DFT results

| Compound | Symmetry | System | Method | Remark | Result |
|---|---|---|---|---|---|
| HfNb5N6 | C2/m | +1.5% uniaxial strain along [100] | SevenNet-0 (machine-learned potential) | - | strain-induced change in total energy 1.566 meV/atom; uniaxial normal stress (compression negative) 2.999 GPa |
| NbAlSr2O6 | P4/mmm | (001)-plane biaxial strain: -0.8% | optB88-vdW | - | strain-induced change in total energy 1.881 meV/atom; avg. in-plane stress (+ = tension) -3.105 GPa |
| B2NP | R3m | -2.4% biaxial strain in the (0001) plane, other dimensions held | GFN1-xTB (tight binding) | - | strain-induced change in total energy 17.50 meV/atom; avg. in-plane stress (+ = tension) -13.88 GPa |
| PbO | - | free-standing 2D crystal, uniaxially strained by +0.5% along a shortest lattice vector | rev-vdW-DF2 | - | strain-induced change in total energy 0.139 meV/atom; in-plane uniaxial stress (+ tensile, − compressive) 0.257 N/m |
| B31 NiSi | - | ε_[010] = +0.5%, uniaxial | SevenNet-0 (machine-learned potential) | - | strain-induced change in total energy 0.025 meV/atom; uniaxial normal stress (compression negative) 0.130 GPa |
| ScYAl2N4 | P2/m | -4.5% biaxial strain in the (010) plane, other dimensions held | SevenNet-0+D3(BJ) (machine-learned potential) | - | strain-induced change in total energy 78.20 meV/atom; avg. in-plane stress (+ = tension) -27.57 GPa |
| tetragonal KHF2 | - | ε_[110] = -1.5%, uniaxial | DFT-PBEsol | - | strain-induced change in total energy 0.749 meV/atom; uniaxial normal stress (compression negative) -0.848 GPa |
| ordered HgS0.5Te0.25Se0.25 | P-4m2 | (110)-plane biaxial strain: +3.6% | CHGNet 0.3.0 (machine-learned potential) | - | strain-induced change in total energy 3.735 meV/atom; avg. in-plane stress (+ = tension) 0.573 GPa |
| CdHgSSe | R3m | -2% biaxial strain in the (0001) plane | PET-MAD-S 1.6 (machine-learned potential) | - | strain-induced change in total energy 5.913 meV/atom; avg. in-plane stress (+ = tension) -1.713 GPa |
| pyrite IrO2 | - | (111)-plane biaxial strain: +2% | PET-OMat-S (machine-learned potential) | - | strain-induced change in total energy 12.52 meV/atom; avg. in-plane stress (+ = tension) 9.798 GPa |
| LiC | Immm | -2.25% biaxial strain in the (100) plane | PET-OMAD-S (machine-learned potential) | - | strain-induced change in total energy 5.513 meV/atom; avg. in-plane stress (+ = tension) -3.564 GPa |
| AlGaNP | P3m1 | (0001)-plane biaxial strain: -1% | DFT-r2SCAN | - | strain-induced change in total energy 2.793 meV/atom; avg. in-plane stress (+ = tension) -2.929 GPa |
| AlTi4N3 | P63/mmc | +3% (0001) biaxial strain, out-of-plane dimension fixed | DFT-PBEsol | - | strain-induced change in total energy 30.93 meV/atom; avg. in-plane stress (+ = tension) 13.99 GPa |
| ordered In0.8Ga0.2As0.4Sb0.6 | Cm | (100)-plane biaxial strain: +1.5% | PET-OMAD-S (machine-learned potential) | - | strain-induced change in total energy 3.548 meV/atom; avg. in-plane stress (+ = tension) 1.219 GPa |
| Ni2Co2Fe3Mn | Fmmm | (001)-plane biaxial strain: -1% | PET-OMat-S (machine-learned potential) | - | strain-induced change in total energy 2.147 meV/atom; avg. in-plane stress (+ = tension) -3.028 GPa |
| Au3La2Sb | Pmm2 | (001)-plane biaxial strain: -0.5% | PET-MAD-S 1.6 (machine-learned potential) | - | strain-induced change in total energy 0.331 meV/atom; avg. in-plane stress (+ = tension) -0.422 GPa |
| CsKPtF6 | F-43m | +1% uniaxial strain along [111] | DFT-PBE | - | strain-induced change in total energy -0.003 meV/atom; uniaxial normal stress (compression negative) -0.018 GPa |
| CdZnGa4O8 | F-43m | +3% uniaxial strain along [001] | GFN1-xTB (tight binding) | - | strain-induced change in total energy 1.718 meV/atom; uniaxial normal stress (compression negative) 1.576 GPa |
| farringtonite Mg3P2O8 | P21/c | [100], [010] shear strain component = +1.5% | DFT-PBE | - | strain-induced change in total energy 0.352 meV/atom; stress in shear 0.597 GPa |
| GeSi3C3Sn | Pmm2 | ε_[100] = +3%, uniaxial | DFT-PBE | doubtful | strain-induced change in total energy 9.217 meV/atom |
| ScGaB2N4 | Amm2 | +1% uniaxial strain along [010] | DFT-PBEsol | - | strain-induced change in total energy 0.878 meV/atom; uniaxial normal stress (compression negative) 3.337 GPa |
| AlGaNAs | P3m1 | -2.4% (0001) biaxial strain, out-of-plane dimension fixed | PET-MAD-S 1.6 (machine-learned potential) | - | strain-induced change in total energy 13.16 meV/atom; avg. in-plane stress (+ = tension) -5.584 GPa |
| Cd7S5Se2 | R3m | -1% uniaxial strain along [1-100] | PET-MAD-S 1.6+D3(BJ) (machine-learned potential) | - | strain-induced change in total energy 0.343 meV/atom; uniaxial normal stress (compression negative) -0.408 GPa |
| rock-salt BaSe | Fm-3m | +0.75% biaxial strain in the (001) plane | DFT-PBEsol | - | strain-induced change in total energy 1.206 meV/atom; avg. in-plane stress (+ = tension) 0.732 GPa |